First-principles data

Task: estimate the mBJ result for the indium aluminum gallium sulfide In₂AlGaS₆ [P1].
Answer: electron band mass 0.36 m_0

Q: What does GGA-PBE give for ZrHf2O6 [C222]?
A: The electron band mass is 0.58 m_0.

Q: What does GGA-PBEsol give for cadmium orthotellurate [P2₁/c]?
A: The electron band mass is 0.17 m_0.

Q: What does GGA-PBEsol give for HfGeSi2O8 [C2]?
A: The electron band mass is 0.62 m_0.

Q: What does GGA-PBE give for the barium strontium hafnium oxide BaSrHf₂O₆ [R3m] (remark: doubtful)?
A: The electron band mass is 0.47 m_0.

Q: What does LDA give for lead zirconate [P4mm]?
A: The electron band mass is 0.31 m_0.

Task: estimate the GGA-PBEsol result for HgZnPI [Pmm2] (+2% biaxial strain in the (001) plane).
Answer: electron band mass 0.15 m_0

Task: estimate the PBE+D3(BJ) result for AuAgO8Cl2 [R3m].
Answer: electron band mass 0.50 m_0

Q: What does PBE+D3(BJ) give for the hafnium titanium sulfide Hf₂TiS₆ [C2/m] ((001) biaxial strain, ε = +1%) (remark: doubtful)?
A: The electron band mass is 0.70 m_0.

Q: What does LDA give for the lead tin titanium oxide Pb₃SnTi₂O₉ [Cm]?
A: The electron band mass is 1.21 m_0.

Task: estimate the GGA-PBEsol result for the yttrium scandium indium nitride YSc₂In₂N₅ [Cm] ((001) biaxial strain, ε = +1%).
Answer: electron band mass 0.47 m_0

Task: estimate the RPBE result for the yttrium scandium gallium nitride YScGaN₃ [P3m1].
Answer: electron band mass 0.38 m_0